| compound | space group | case | method | remark | result |
|---|---|---|---|---|---|
| HCl on an AlN(0001) slab with OH on three out of four top Al atoms and H2O on the others | - | coverage 1.00 per nm², reacted: split into Cl (unbound) and H (on O), 1 Cl-H bond opened | r²SCAN+rVV10 | not checked against measurements; the slab has an unscreened polarization field; the surface is metastable, as it has a lower form; other products may be lower | reactive adsorption energy from the gas (negative if exothermic) -0.96 eV |
| hexagonal Os | P63/mmc | free-standing 1.24 nm diameter [0001] nanowire, 37 atoms per repeat | r2SCAN meta-GGA | magnetic here, unlike the bulk, perhaps spuriously; functionals differ widely on its moments | largest atomic magnetic moment 0.80 μB; lowest atomic magnetic moment (negative if opposed to the largest) -0.67 μB; net sum of the atomic magnetic moments (per 37-atom cell) 1.81 μB |
| Si–Br bond-breaking reaction in water between HF and the Si(SiH3)3–Br cluster model of halogen-etched Si | - | 3 further explicit waters, etchant at 1 mol/L, associative path | ωB97M-V/SMD//B3LYP-D4 | this method missed its lab check; no saddle was found, so a constrained structure stands in for it | Gibbs energy of the second transition state relative to the separated reactants (Si-Br breaks, 25 °C) 37.5 kJ/mol |
| clean (111)-oriented platinum surface | - | one impact of a neutral 14.3 eV Xe atom, incident at 45° from the normal, on a line that passes 0.88 Å from Pt at the top and 1.29 Å from Pt at the top, slab at 0 K, at the moment of the greatest force on the projectile | r2SCAN meta-GGA | not checked against measurements; one trajectory, not a mean | potential energy (relative to the slab at rest and the projectile far away) 6.91 eV |
| Nb–Ir pair (neutral atoms, isolated) | - | lowest electronic state found | scalar-relativistic r²SCAN | - | energy of the next electron configuration found above the lowest (0.35 Å apart) 0.67 eV; energy of the next electron configuration found above the lowest (0.4 Å apart) 0.45 eV; energy of the next electron configuration found above the lowest (0.45 Å apart) 0.52 eV; energy of the next electron configuration found above the lowest (0.5 Å apart) 0.26 eV; energy of the next electron configuration found above the lowest (0.6 Å apart) 0.17 eV; energy of the next electron configuration found above the lowest (0.7 Å apart) 0.06 eV |
| a (110) superlattice of rutile TiO2 and SiO2 | - | 1 and 3 cation planes in turn, stress-free, space group Pmm2 | r²SCAN+rVV10 | not checked against measurements | share of O in the valence band edge 1; share of Ti in the conduction band edge 0.85; share of O in the conduction band edge 0.14 |
| AlMe2Cl adsorbed on bare RuO2(110) | - | coverage 0.85 per nm², intact | r²SCAN+rVV10 | this method missed its lab check; partly dissociated, with a bond stretched by over 18%; the slab's magnetism is unchecked; the slab's magnetism is probably much exaggerated; at best metastable, as a reacted form is lower in r2SCAN+rVV10 | adsorption energy (against half a free [AlMe2Cl]2 molecule) -2.29 eV |
| 3C-SiC (space group F-43m) doped with 3.0×10²¹ cm⁻³ N occupying 6.25% of the Si sites | - | periodic array of neutral dopants, at the undoped r2SCAN lattice, site symmetry 3m, no spin-orbit coupling | LAK on r²SCAN geometries | not checked against measurements; the valence band edge is ill-defined | theoretical mean energy of the majority-spin N p level in the gap (above the valence band edge) 1.17 eV; theoretical bottom of the majority-spin N p level in the gap (above the valence band edge) 0.92 eV; theoretical top of the majority-spin N p level in the gap (above the valence band edge) 1.41 eV; filling of the majority-spin N p level in the gap 100 %; share on N of the majority-spin N p level in the gap 36 % |